Calculated properties

DD-RSH-CAM with spin-orbit coupling gives Rb₂LiYF₆ (space group Fm3̄m) a calculated band gap of 13.39 eV.